According to transition-state theory on PBE0-D3(BJ) on r²SCAN+rVV10 geometries, one Ar atom in a-GeSe (remark: not checked against measurements; a learned potential made the glass; uncertain by an order of magnitude or more; a real film may be far more permeable; in some cells the top is approximate, as no saddle converged, or what the saddle joins is unconfirmed, or the barrier is only a lower bound for its path, or a lower path may be missing) has a 5-cell median of log₁₀ permeability at 25 °C in the dilute limit, with permeability in mol·m/(m²·s·Pa) of -39.6, a 5-cell median of log₁₀ permeability at 200 °C in the dilute limit, with permeability in mol·m/(m²·s·Pa) of -30.1 and a 5-cell median of log₁₀ permeability at 400 °C in the dilute limit, with permeability in mol·m/(m²·s·Pa) of -25.2.
At the transition-state theory on r²SCAN+rVV10 level, one He atom in amorphous SiOₓ with x = 1.5 (modelled as Si44O66) (at one cell's bottleneck, in a ring of 7 Si and 7 O atoms, centred 2.3 Å from the nearest atom of the undisturbed glass, closest contact He to O 2.42 Å) (remark: not checked against measurements; the glass is a bond-switching model; uncertain by an order of magnitude or more; a real film may be far more permeable) shows a decadic logarithm of the gas permeability coefficient in mol·m⁻¹·s⁻¹·Pa⁻¹ for that cell at infinite dilution and 25 °C of -16.3, a decadic logarithm of the gas permeability coefficient in mol·m⁻¹·s⁻¹·Pa⁻¹ for that cell at infinite dilution and 200 °C of -15.1, a decadic logarithm of the gas permeability coefficient in mol·m⁻¹·s⁻¹·Pa⁻¹ for that cell at infinite dilution and 400 °C of -14.5 and a decadic logarithm of the gas permeability coefficient in mol·m⁻¹·s⁻¹·Pa⁻¹ for that cell at infinite dilution and 900 °C of -13.8.
At the transition-state theory on r²SCAN+rVV10 level, one NH3 molecule in a-GeS2 (at one cell's bottleneck, centred 2.67 Å from the nearest atom of the undisturbed glass, closest contact H to S 2.60 Å) (remark: not checked against measurements; a learned potential made the glass; may hold only below about 10^-7 Pa; one of the path's saddles is unconfirmed, so the barrier may be too low; a lower path may be missing; uncertain by an order of magnitude or more; a real film may be far more permeable) shows a decadic logarithm of the gas permeability coefficient in mol·m⁻¹·s⁻¹·Pa⁻¹ for that cell at infinite dilution and 25 °C of -15.0.